Simulation summary

germanium disulfide in Fdd2, Br-for-S substitution (site 1 of 3), on 1 of 24 sublattice sites by PBEsol+D3(BJ) → calculated largest gap near EF 0.961 eV, calculated energy gap between occupied and unoccupied states 0.417 eV [experiment: undoped GeS2 (amorphous): optical gap 3.2 eV (298 K, approximate)]